Calculated properties

r²SCAN (on a learned potential's structures, which DFT didn't relax again where its forces were small, with any size correction from that potential's own relaxations) run on Sr3Ti2Ta2O12 (R32), ion: Cu, by: interstitial, directions: 1 finished: Cu interstitial migration energy E_m = 3.73 eV
r²SCAN (on a learned potential's structures, which DFT didn't relax again where its forces were small, with any size correction from that potential's own relaxations) run on pyrochlore calcium pyroantimonate, ion: Cu, by: interstitial, directions: 1 finished: Cu interstitial migration energy E_m = 2.40 eV
r²SCAN (on a learned potential's structures, which DFT didn't relax again where its forces were small, with any size correction from that potential's own relaxations) run on Sr3YRhO6 (R-3c), ion: Cu, by: interstitial, directions: 1 finished: Cu interstitial migration energy E_m = 1.01 eV
r²SCAN (on a learned potential's structures, which DFT didn't relax again where its forces were small, with any size correction from that potential's own relaxations) run on Ca4P6N12Se (I-43m), ion: Cu, by: interstitial, directions: 1 finished: Cu interstitial migration energy E_m = 2.47 eV
r²SCAN (on a learned potential's structures, which DFT didn't relax again where its forces were small, with any size correction from that potential's own relaxations) run on Ruddlesden-Popper strontium orthotitanate, ion: Cu, by: interstitial, directions: 1 finished: Cu interstitial migration energy E_m = 0.45 eV
r²SCAN (on a learned potential's structures, which DFT didn't relax again where its forces were small, with any size correction from that potential's own relaxations) run on GaAlO3 (R-3), ion: Cu, by: interstitial, directions: 1 finished: Cu interstitial migration energy E_m = 1.84 eV
r²SCAN (on a learned potential's structures, which DFT didn't relax again where its forces were small, with any size correction from that potential's own relaxations) run on Zn4B6O12Te (I-43m), ion: Cu, by: interstitial, directions: 1 finished: Cu interstitial migration energy E_m = 1.52 eV
r²SCAN (on a learned potential's structures, which DFT didn't relax again where its forces were small, with any size correction from that potential's own relaxations) run on magnesium aluminate spinel (Fd-3m), ion: Cu, by: interstitial, directions: 1 finished: Cu interstitial migration energy E_m = 0.12 eV